Calculated properties

Crystal & Symmetry & System & Theory & Remark & Formation enthalpy [eV] \\
\hline
hexagonal calcium vanadium boride CaVB$_4$ & No. 191 & neutral vacancy on the calcium sublattice (v$_{\mathrm{Ca}}$), 24 atoms per supercell, pure elements as reference & hybrid DFT (HSE06) & doubtful: it includes the strain energy of another functional's geometry & 0.92 \\
trigonal Sc$_2$AuGa$_3$ intermetallic & No. 156 & neutral vacancy on the gold sublattice (VAu), 36 atoms per supercell, pure elements as reference & DFT (PBEsol) & - & 2.58 \\
trigonal Ag$_2$Cu$_7$ intermetallic & No. 162 & neutral vacancy on the silver sublattice (VAg), in the silver-rich limit, using a cell of 27 atoms & hybrid DFT (HSE06) & doubtful: it includes the strain energy of another functional's geometry & 0.11 \\
tetragonal ordered Sn$_{0.3125}$Ge$_{0.6875}$ & No. 115 & neutral vacancy on the tin sublattice (VSn) (site 2 of 3), in the tin-rich limit, using a cell of 32 atoms & DFT (PBEsol) & - & 2.21 \\
orthorhombic yttrium silver sulfide YAgS$_2$ & No. 62 & neutral vacancy on the silver sublattice (VAg), 32 atoms per supercell, pure elements as reference & PET-OMAD-S (machine-learned potential) & - & 0.31 \\
orthorhombic Pd$_3$Au$_{13}$ intermetallic & No. 38 & neutral vacancy on the gold sublattice (VAu) (site 1 of 7), in the palladium-rich limit, using a cell of 32 atoms & hybrid DFT (HSE06) & doubtful: it includes the strain energy of another functional's geometry & 0.71 \\
tetragonal strontium magnesium iridium germanide SrMgIrGe$_2$ & No. 119 & neutral antisite germanium on the iridium sublattice (GeIr), 25 atoms per supercell, pure elements as reference & r2SCAN+SOC & doubtful: it includes the strain energy of another functional's geometry & 0.34 \\
hexagonal tantalum tin selenide TaSnSe$_2$ & No. 194 & neutral vacancy on the tantalum sublattice (VTa), 32 atoms per supercell, pure elements as reference & optB86b-vdW & doubtful: it includes the strain energy of another functional's geometry & 3.58 \\
ZrTi2TaGe2 & P4mm & neutral Ti vacancy, 24-atom cell, from the pure elements & PET-OMat-S (machine-learned potential) & - & 1.60 \\
orthorhombic ScPoBr & No. 59 & neutral vacancy on the bromine sublattice (VBr), 24 atoms per supercell, pure elements as reference & optB88-vdW & doubtful: it includes the strain energy of another functional's geometry & 3.68 \\
monoclinic Mg$_6$Pt$_5$Au intermetallic & No. 10 & neutral antisite gold on the magnesium sublattice (AuMg) (next to 2 Au, 4 Mg and 6 Pt), 24 atoms per supercell, pure elements as reference & DFT (PBEsol) & - & 1.13 \\
rhombohedral hafnium niobium chromium carbide Hf$_2$NbCr$_2$C$_5$ & No. 160 & neutral vacancy on the niobium sublattice (VNb), 40 atoms per supercell, pure elements as reference & DFT (PBEsol) & - & 6.18 \\
tetragonal titanium vanadium antimonide TiV$_2$Sb & No. 131 & neutral antisite vanadium on the titanium sublattice, 32 atoms per supercell, pure elements as reference & r2SCAN+SOC & doubtful: it includes the strain energy of another functional's geometry & 0.06 \\
tetragonal Ca$_2$Zn$_3$Ga$_4$Sn intermetallic & No. 115 & neutral vacancy on the zinc sublattice (VZn) (5-fold site), 30 atoms per supercell, pure elements as reference & hybrid DFT (HSE06) & doubtful: it includes the strain energy of another functional's geometry & 0.92 \\
SrPdP & P-6m2 & neutral Pd interstitial, 24-atom cell, from the pure elements & DFT (PBEsol) & - & 0.74 \\
Ba2AgIn3Sn4 & P-4m2 & neutral In vacancy (4-fold site), 30-atom cell, from the pure elements & DFT (r2SCAN) & - & 0.07 \\
cubic titanium orthosilicate (TiSiO$_4$) & No. 216 & neutral vacancy on the oxygen sublattice (VO), 24 atoms per supercell, pure elements as reference & DFT (PBEsol) & - & 5.80 \\
cubic hafnium zirconium nitride Hf$_6$Zr$_2$N & No. 225 & neutral vacancy on the hafnium sublattice (VHf), 36 atoms per supercell, pure elements as reference & rev-vdW-DF2 & doubtful: it includes the strain energy of another functional's geometry & 2.70 \\
monoclinic yttrium orthoniobate (YNbO$_4$) & No. 13 & neutral antisite niobium on the yttrium sublattice (NbY), 24 atoms per supercell, pure elements as reference & MACE-MPA-0 (machine-learned potential) & - & 4.66 \\
monoclinic scandium cadmium indium oxide Sc$_3$Cd$_2$InO$_8$ & No. 8 & neutral lithium interstitial (Li$_{\mathrm{i}}$), 28 atoms per supercell, pure elements as reference & DFT (r2SCAN) & - & -0.24 \\
lanthanum thallium iodide LaTlI & - & neutral antisite iodine on the thallium sublattice (ITl) in a sheet, 24 atoms per supercell, pure elements as reference & DFT (PBEsol) & doubtful & 0.53 \\
Ga8P5Sb3 & Pm & neutral Ga-on-P antisite (site 4 of 5), 32-atom cell, from the pure elements & SevenNet-l3i5 (machine-learned potential) & - & 1.12 \\
Mg7Zn & P3m1 & neutral Mg vacancy (site 3 of 3), 72-atom cell, Mg-rich & hybrid DFT (HSE06) & doubtful: it includes the strain energy of another functional's geometry & 0.73 \\
trigonal hafnium titanium tungsten carbide Hf$_3$Ti$_2$W$_3$C$_4$ & No. 156 & neutral vacancy on the tungsten sublattice (VW) (site 3 of 3), 48 atoms per supercell, pure elements as reference & hybrid DFT (HSE06) & doubtful: it includes the strain energy of another functional's geometry & 1.96 \\